Simulation summary

SrBiSb (P21/m) | r2SCAN+rVV10 | electronic density of states N(E$_{F}$) with SO coupling 0.16 per eV per atom
Ra$_{4}$Mn$_{3}$CmO$_{12}$ (R$\bar{3}$m) | r2SCAN+U | electronic density of states N(E$_{F}$) with SO coupling 0.15 per eV per atom
CaAu5Al (I-4m2) | r2SCAN | electronic density of states N(E$_{F}$) with SO coupling 0.35 per eV per atom
YPt8P2 (C2/m) | r2SCAN | electronic density of states N(E$_{F}$) with SO coupling 0.42 per eV per atom | atomization energy per atom with SOC 5.40 eV/atom
ZrW$_{2}$Fe$_{9}$ (R$\bar{3}$m) | r2SCAN | electronic density of states N(E$_{F}$) with SO coupling 0.61 per eV per atom | atomization energy per atom with SOC 5.11 eV/atom
Rb$_{2}$Pt$_{2}$RhS$_{4}$ (Fmmm) | r2SCAN+rVV10 | electronic density of states N(E$_{F}$) with SO coupling 0.13 per eV per atom | atomization energy per atom with SOC 4.20 eV/atom
CuAu$_{6}$ (P4/mmm) | r2SCAN | electronic density of states N(E$_{F}$) with SO coupling 0.26 per eV per atom
Sc2AuAl3 (Pmm2) | r2SCAN | electronic density of states N(E$_{F}$) with SO coupling 0.56 per eV per atom
CaIrPdSn$_{2}$ (P4/nmm) | r2SCAN | electronic density of states N(E$_{F}$) with SO coupling 0.50 per eV per atom
Hf$_{4}$GaPN$_{2}$ (P$\bar{6}$m2) | r2SCAN | electronic density of states N(E$_{F}$) with SO coupling 0.30 per eV per atom
Nb$_{4}$SiBi$_{2}$ (I4/mcm) | r2SCAN | electronic density of states N(E$_{F}$) with SO coupling 0.63 per eV per atom
Ce$_{2}$PtGa (Amm2) | r2SCAN | electronic density of states N(E$_{F}$) with SO coupling 1.20 per eV per atom
Ti$_{2}$WGe$_{2}$ (P4/mbm) | r2SCAN | electronic density of states N(E$_{F}$) with SO coupling 0.27 per eV per atom
Ni$_{12}$IrPt$_{3}$ (P4/mmm) | r2SCAN | electronic density of states N(E$_{F}$) with SO coupling 1.27 per eV per atom | atomization energy per atom with SOC 4.85 eV/atom
CaLaZnSn (F$\bar{4}$3m) | r2SCAN | electronic density of states N(E$_{F}$) with SO coupling 0.75 per eV per atom
ZrPt$_{9}$Sb$_{2}$ (P4/mmm) | r2SCAN | electronic density of states N(E$_{F}$) with SO coupling 0.55 per eV per atom